Ca2MnVO6 (P4/mmm) was studied in SevenNet-0 (machine-learned potential), where its volume equals 11 Å³ per atom.
GaPbO2 (P63/mmc) was studied in MACE-MPA-0 (machine-learned potential), where its volume equals 19 Å³ per atom.
Within PET-OMat-S (machine-learned potential), Li2MnV3O8 (R3m) is found to have a volume of 11 Å³ per atom.
Within DFT (PBE), Li4YNbO6 (C2) is found to have a volume of 11 Å³ per atom.
Within r2SCAN meta-GGA, Ga6N5As (Cm) is found to have a volume of 13 Å³ per atom.
CdZnSe2 (P3m1) (at 2 GPa) was studied in DFT (PBEsol), where its volume equals 24 Å³ per atom.
Within GFN1-xTB (tight binding), GeSi2N4 (R3m) is found to have a volume of 9 Å³ per atom.
Zn2GaSi (Fm-3m) (at 12 GPa) was studied in DFT (PBE), where its volume equals 15 Å³ per atom.
TiSiO4 (Pmc2_1) was studied in MACE-MPA-0 (machine-learned potential), where its volume equals 19 Å³ per atom.
Within PET-MAD-S 1.6+D3(BJ) (machine-learned potential), GeSi2O6 (C222) (+1% uniaxial strain along [010]) is found to have a volume of 14 Å³ per atom.
MgZn3O4 (P3m1) was studied in PET-OMAD-S (machine-learned potential), where its volume equals 12 Å³ per atom.
Within DFT (PBE), InAlP2 (P3m1) is found to have a volume of 23 Å³ per atom.